With PBEsol molecular dynamics, we obtain for one impact of a neutral 25 eV Kr atom on Cl:Si0.5Ge0.5(100)-2×1 with one terminal Cl on each of the two atoms of every dimer (normal incidence aimed 0.53 Å from Cl and 1.22 Å from Ge, the first 2.0 Å above the top and the second at the top, slab at 0 K) (remark: not checked against measurements; one trajectory, not a mean) a kinetic energy of the reflected Kr of 1.53 eV and a share of its energy that the reflected Kr keeps of 6.1 %.